First-principles data

Q: What does r2SCAN+rVV10 give for the reaction WF6 → WF5* + F* at a full inhibitor layer of butanethiol (bound by BuSH → C4H9S* + ½ H2; 6.1 per nm²), less one molecule per cell, on W (110), bare (lateral cell area: 1.48 nm²) (remark: the inhibitors move aside, over an unknown barrier; the reference layer relaxed to a lower form)?
A: The q_Bader of the reacting F atom at the transition state is -0.75 e.

Q: What does r2SCAN+rVV10 give for the reaction MoF6 → MoF4* + F* + F* at a full inhibitor layer of ethanol (bound by EtOH → C2H5O* + ½ H2; 5.9 per nm²), less one molecule per cell, on Mo (110), bare (lateral cell area: 1.54 nm²) (remark: the inhibitors move aside, over an unknown barrier; the reference layer relaxed to a lower form)?
A: The q_Bader of the reacting F atom at the transition state is -0.72 e.